r²SCAN+rVV10 run on bare (100) face of copper, full inhibitor layer of aniline (bound by aniline → C6H6N* + ½ H2), inhibitor coverage 3.9 nm⁻² (molecules), 1.01 nm² cell finished: mean N–Cu bond distance between adsorbate and surface = 2.01 Å, mean C–Cu bond distance between adsorbate and surface = 2.32 Å, mean Bader charge of the largest adsorbed fragment of a molecule = -0.52 e, μ_cell(inhibited) − μ_cell(uninhibited), positive for the positive end outward = 0.44 e Å